Simulation summary

| formula | space group | case | functional | remark | result |
|---|---|---|---|---|---|
| bare Ir(111) | - | ordered monolayer of the phosphonic acid C8H19O3P (R-PO(OH)2 → RPO3H* + ½ H2, R = octyl), 3.93 molecules per nm², 1 per cell | BEEF-vdW on rev-vdW-DF2 geometries | not checked against measurements | work function of the bare surface 5.71 eV |
| intermetallic Ni₂Al₃ | P3̄m1, No. 164 | migration of a lattice Al atom into a neighboring V_Al site, migration path within the Al 2d sublattice, length 2.73 Å, fractional vector [0.33, 0.67, -0.3] | r²SCAN + a wind-force scattering model | this method missed its lab check; its sign is often wrong in transition metals | wind effective charge–resistivity product K for current along the hop direction (negative if the atom is pushed with the electrons) -143 uOhm cm; K (= ρ·Z_wind, j ∥ c, negative along the electron flow) -192 uOhm cm; K (Z_wind × ρ, electron wind), j ⊥ c, negative in the direction of electron flow -123 uOhm cm |